DFT results

Q: What does HSE06 give for an O vacancy with 2 Al in place of Zr and Hf beside it near the interface of orthorhombic Hf0.5Zr0.5O2(100) on amorphous SiO2 (depth into orthorhombic Hf0.5Zr0.5O2 from interface 1: 0.7 Å) (remark: one site in one model; a hybrid's energy for a metal is a doubtful reference; not checked against measurements)?
A: The passivation reaction energy (negative if exothermic) exchanging atoms with fcc Al, hcp Zr and hcp Hf (Fermi level at mid-gap of orthorhombic Hf0.5Zr0.5O2) is 4.03 eV.